DFT results

Calculations on LiCaZnO2F (P3m1) with HSE06 hybrid DFT yield a computed band-gap energy of 4.16 eV.
Calculations on BaPb2Cl6 (P3) with r²SCAN+rVV10 yield a computed band-gap energy of 3.98 eV.
With r2SCAN meta-GGA, we obtain for HfNiPdZn (P4/nmm) a computed band-gap energy of 0.00 eV.
With HSE06 hybrid DFT, we obtain for Tl4SBr2 (P4mm) a computed band-gap energy of 1.19 eV.
Calculations on Cs3TlICl5 (F-43m) with r2SCAN meta-GGA yield a computed band-gap energy of 1.97 eV.
Calculations on SnGeSeS (R3m) with r2SCAN meta-GGA yield a computed band-gap energy of 0.53 eV.
Calculations on Ba2GdUO6 (Fm-3m) with HSE06 hybrid DFT yield a computed band-gap energy of 3.91 eV.
With HSE06 hybrid DFT, we obtain for Cs2GaH4I (P4/nbm) a computed band-gap energy of 5.29 eV.